LaAcGaN₃ in C2/c by r2SCAN+rVV10 → K_0 132 GPa
Sb₄As₂Te₂Se in P3̄m1 by r2SCAN+rVV10 → K_0 33 GPa
CuAu₃Al₂ in Pmc2₁ by r2SCAN → K_0 141 GPa
Ba₂BeSiO₂N₂ in C2/m by r2SCAN+rVV10 → K_0 107 GPa
Rh₇AsP₃ in I4/mmm by PBEsol → K_0 185 GPa
BaRh₄Ir₄Ga₆Bi₂ in P4/mmm by r2SCAN → K_0 108 GPa
PrPdSb in P6₃/mmc by r2SCAN → K_0 89 GPa
YPaAs₂ in P4/nmm by r2SCAN → K_0 97 GPa
Cu3Au-type VPt₃ by r2SCAN → K_0 251 GPa
InAl₃As₄ in Pmn2₁ by r2SCAN → K_0 71 GPa
Cs₂MgAu₉ in Pmm2 by PBEsol → K_0 74 GPa
YPt₈ in I4/mmm by r2SCAN → K_0 227 GPa